{"compound": "Al4N2PAs", "space_group": "Pmm2", "method": "DFT-HSE06", "remark": "doubtful: it includes the strain energy of another functional's geometry", "E_form [eV atom⁻¹]": -0.72}
{"compound": "Cd2SnSiAs4", "space_group": "No. 82", "method": "PBEsol+D3(BJ)", "volume [Å^3/atom]": 25.4}
{"compound": "BaAuPb3", "space_group": "No. 107", "method": "MS0", "electronic DOS in a window of about ±0.2 eV centered on the Fermi energy [states/eV per atom]": 0.335}
{"compound": "MgRuGe2O6", "space_group": "No. 12", "method": "MACE-MPA-0 (machine-learned potential)", "lowest zone-center optical phonon frequency (negative if imaginary) [cm-1]": -152.8}
{"compound": "beta-tungsten", "method": "HSEsol+SOC", "electronic DOS in a window of about ±0.2 eV centered on the Fermi energy [states/eV per atom]": 0.261}
{"compound": "CdHgZn2Se4", "space_group": "P3m1", "method": "TASK", "directionally averaged hole effective mass (harmonic mean) [m_e]": 0.349}
{"compound": "RuB", "space_group": "P63/mmc", "method": "DFT-PBEsol", "E_form [eV atom⁻¹]": -0.18}
{"compound": "stannite-type CZTSe", "system": "+2% biaxial strain parallel to (110)", "method": "DFT-r2SCAN", "lowest zone-center optical phonon frequency (negative if imaginary) [cm-1]": 61.10}
{"compound": "KNa2Ag3SbP", "space_group": "R3m", "method": "HISS", "electron band mass [m_e]": 0.27}
{"compound": "Ti2AgNiAl2", "space_group": "No. 187", "method": "EAM (force field)", "K0 [GPa]": 83}
{"compound": "Pd3Au", "space_group": "No. 139", "system": "4 GPa", "method": "HISS", "remark": "doubtful: it relaxed to a cell whose proportions differ from the given one's by over 8%", "electronic DOS in a window of about ±0.2 eV centered on the Fermi energy [states/eV per atom]": 0.654, "average electron speed at the Fermi level [10⁵ m/s]": 5.330}
{"compound": "RuRh2Al3", "space_group": "No. 123", "method": "AM05", "electronic DOS in a window of about ±0.2 eV centered on the Fermi energy [states/eV per atom]": 0.271}
{"compound": "HfZr4Zn3", "space_group": "No. 123", "method": "DFT-PBEsol", "E_form [eV atom⁻¹]": -0.21}
{"compound": "CdSiP2", "space_group": "I-42d", "system": "+1% uniaxial strain along [100]", "method": "DFT-HSE06", "lowest zone-center optical phonon frequency (negative if imaginary) [cm-1]": 70.69}
{"compound": "Sr2P", "space_group": "No. 58", "method": "DFT-PBEsol", "electronic DOS in a window of about ±0.2 eV centered on the Fermi energy [states/eV per atom]": 0.973, "isotropically averaged Drude plasma energy [eV]": 2.167, "ρ0λ averaged over transport directions [10⁻¹⁶ Ω m²]": 28.59}
{"compound": "TiNb2Mo3", "space_group": "No. 65", "method": "mBEEF", "electronic DOS in a window of about ±0.2 eV centered on the Fermi energy [states/eV per atom]": 0.865}
{"compound": "CsRb2K2H5", "space_group": "No. 12", "method": "DFT-PBEsol", "Debye temperature from elastic constants [K]": 212.7}
{"compound": "kesterite Ag2ZnSiSe4", "method": "DFT-PBEsol", "electron band mass [m_e]": 0.09}
{"compound": "Co6Zn3Si2Ge", "space_group": "No. 65", "method": "MACE-MPA-0 (machine-learned potential)", "E_form [eV atom⁻¹]": -0.28}
{"compound": "YInO3", "space_group": "Cm", "method": "DFT-PBEsol", "Hill-averaged shear modulus GH [GPa]": 41.13, "VRH Young's modulus [GPa]": 112.6, "highest zone-center phonon frequency of the computed cell [cm-1]": 614.6, "energy of mixing ΔE_mix (reference states: Y2O3 and In2O3, both in space group C2/m) [meV/atom]": 14.63, "νH": 0.368, "longitudinal wave speed cL in a polycrystal [km/s]": 5.529}
{"compound": "ZrGaAl2", "space_group": "No. 139", "method": "optB88-vdW", "electronic DOS in a window of about ±0.2 eV centered on the Fermi energy [states/eV per atom]": 0.321, "average electron speed at the Fermi level [10⁵ m/s]": 6.540}
{"compound": "La4Cd3Ga", "space_group": "No. 166", "method": "r2SCAN+SOC", "volume [Å^3/atom]": 29.5}
{"compound": "K2NaBi", "space_group": "No. 194", "method": "DFT-PBEsol", "single-crystal elastic constant C44 [GPa]": 7.28, "νH": 0.233, "longitudinal wave speed cL in a polycrystal [km/s]": 2.767, "S-wave velocity of the polycrystalline material [km/s]": 1.633, "Debye temperature from elastic constants [K]": 159.1}
{"compound": "Mg2CdZn2O5", "space_group": "No. 166", "system": "-0.75% [1-100] uniaxial strain", "method": "DFT-HSE06", "calculated minimum direct band gap [eV]": 3.165}
{"compound": "Al6AsSb5", "space_group": "No. 156", "system": "lattice fixed to that of Ga6AsSb5", "method": "DFT-r2SCAN", "calculated VBM–CBM gap [eV]": 0.83}
{"compound": "CaSnSe2", "space_group": "No. 166", "method": "PET-OMat-S (machine-learned potential)", "Hill-averaged shear modulus GH [GPa]": 27.75, "VRH Young's modulus [GPa]": 69.64, "single-crystal elastic constant C11 [GPa]": 79.75, "single-crystal elastic constant C12 [GPa]": 24.53, "single-crystal elastic constant C13 [GPa]": 35.19, "single-crystal elastic constant C33 [GPa]": 77.33}
{"compound": "Ge3PbC4", "space_group": "No. 187", "method": "r2SCAN+rVV10", "volume [Å^3/atom]": 17.2}
{"compound": "Ti2BC", "space_group": "Amm2", "method": "RPA@r2SCAN", "E_form [eV atom⁻¹]": -0.72}
{"compound": "MgCd4Te2S3", "space_group": "No. 8", "method": "r2SCAN+D3(BJ)", "remark": "doubtful: it includes the strain energy of another functional's geometry", "E_form [eV atom⁻¹]": -0.83}
{"compound": "HgZnCd2SSe3", "space_group": "No. 8", "method": "SevenNet-0 (machine-learned potential)", "S-wave velocity of the polycrystalline material [km/s]": 1.563, "Debye temperature from elastic constants [K]": 173.7}
{"compound": "AgMg2AlS4", "space_group": "No. 121", "method": "DFT-r2SCAN", "volume [Å^3/atom]": 22.0}
{"compound": "Ge4MgSSe4", "space_group": "No. 160", "method": "DFT-r2SCAN", "directionally averaged hole effective mass (harmonic mean) [m_e]": 0.453, "single-crystal elastic constant C11 [GPa]": 70.33, "single-crystal elastic constant C12 [GPa]": 56.53, "single-crystal elastic constant C13 [GPa]": 13.07, "single-crystal elastic constant C33 [GPa]": 23.61}